CuAu-ordered GaAlAs2 in P-4m2, no. 115, [001] axis strained uniaxially by -0.8% | HSE06@PBE | calculated smallest direct gap 1.809 eV
GaAlPSb in Pmm2, -1.2% uniaxial strain along [010] | DFT (PBEsol) | lattice constant a 4.091 Å | lattice constant b 4.044 Å | lattice constant c 5.833 Å | density 4.292 g/cm³ | mean distance to the nearest neighbour 2.454 Å | shortest distance from Sb to its first shell of neighbours 2.588 Å
rhombohedral potassium niobate, +1% [0001] uniaxial strain, lateral dimensions fixed | DFT (PBEsol) | energy relative to the unstrained cell 0.757 meV/atom | uniaxial stress, positive in tension 2.278 GPa
zinc-blende gallium phosphide in F-43m, no. 216, at p = 2 GPa | GW (G₀W₀@PBE) | calculated band gap 2.13 eV [observed: GaP (F-43m): band gap = 2.25 eV (p-type)]
W3Re2 in R-3m, no. 166 | r2SCAN meta-GGA | volume 15.5 Å³ per atom
periclase (magnesium oxide) | revPBE+D3(BJ) | hole mass (harmonic mean over directions) 0.861 m_e
VSb2 in I4/mcm | DFT (PBEsol) | resistivity times mean free path, ρλ (along c) 11.79 10⁻¹⁶ Ω m²
PbAg2S2 in P-3m1, on the lattice of BaAg2S2 | DFT (PBEsol) | mean distance to the nearest neighbour 2.745 Å | mean distance from the Pb site to its 6 nearest neighbours 3.041 Å